Computed values

- cerium chromium americium oxide (CeCr₄Am₃O₁₂) (Pm, monoclinic): r2SCAN+U site moments (Ce) 0.87 μB
- K₂BaCu(NO₂)₆ (Fmmm, orthorhombic): r2SCAN+U mean Bader charge (K) 0.93 e, mean Bader charge (Ba) 1.66 e, mean Bader charge (Cu) 1.08 e, mean Bader charge (N) 0.47 e, mean Bader charge (O) -0.62 e
- lithium niobium oxide (LiNb₈O₁₀) (I4₁/amd, tetragonal): DFT-r2SCAN interband ε2 (0.5 eV) 23, interband ε2 (0.75 eV) 25, interband ε2 (1 eV) 10, interband ε2 (1.25 eV) 6.4, interband ε2 (1.5 eV) 5.2, interband ε2 (2 eV) 5.0
- thorium ruthenium silicide (ThRu₃Si₂) (P6/mmm, hexagonal): DFT-r2SCAN mean Bader charge (Th) 1.85 e, mean Bader charge (Ru) -0.88 e, mean Bader charge (Si) 0.39 e
- sodium manganese chloride (Na₂MnCl₅) (Cmcm, orthorhombic): r2SCAN+U+rVV10 energy above hull 36 meV/atom, density 2.26 g/cm³
- Mg-Pd compound Mg₂Pd₁₃ (P1̄, triclinic): DFT-r2SCAN magnetic moment 0.14 μB/atom
- thulium iridium germanide (Tm₄Ir₇Ge₆) (Im3̄m, cubic): DFT-r2SCAN shear modulus 110 GPa, Young's modulus 274 GPa, Poisson ratio 0.25, density 14.3 g/cm³, hydrostatic bulk modulus 181 GPa, universal anisotropy index 0.02
- Sr2P7Cl (C2/c): r2SCAN+rVV10 electron effective mass 5.40 m_e
- Zr2Mo4In3C3 (C2/c): DFT-r2SCAN field gradient Vzz (Zr) 1.83 ×10²¹ V/m², field gradient's asymmetry (Zr) 0.83, quadrupole coupling size (Zr) 7.78 MHz, highest NQR line (Zr) 2.12 MHz
- Ta₃SBr₆Cl (P3m1, trigonal): r2SCAN+rVV10 quadrupole coupling size (S) 1.91 MHz, highest NQR line (S) 0.956 MHz, field gradient Vzz (Cl) -6.36 ×10²¹ V/m², field gradient's asymmetry (Cl) 0.00, quadrupole coupling size (Cl) 12.6 MHz, highest NQR line (Cl) 6.28 MHz
- YIr2PdB (P4/mmm): DFT-r2SCAN (remark: metallic, and in good metals electrons carry most of the heat) bulk over shear modulus 2.58, longitudinal sound speed 4.90 km/s, transverse sound speed 2.47 km/s, mean sound speed 2.77 km/s, Debye temperature 334 K, minimum lattice thermal conductivity 0.90 W/(m K)
- CsNdP4O12 (P21/c): DFT-r2SCAN hole mass (at 4° from a) 14 m_e